InAl3As4 in P-43m, Zr on Al's site, an ordered alloy by HSE -> nearest-neighbour Zr–As distance, charge state +1 2.59 Å, Zr dopant offset from the lattice site at q = +1 0.02 Å, nearest-neighbour Zr–As distance, charge state 0 2.62 Å, Zr dopant offset from the lattice site at q = 0 0.02 Å
cubic ordered Ga0.875Al0.125As in F-43m, No. 216, Zr dopant on an Al site (ZrAl), ordered alloy by r²SCAN -> nearest-neighbour Zr–As distance, charge state +1 2.60 Å, Zr dopant offset from the lattice site at q = +1 0.12 Å, nearest-neighbour Zr–As distance, charge state 0 2.60 Å, Zr dopant offset from the lattice site at q = 0 0.05 Å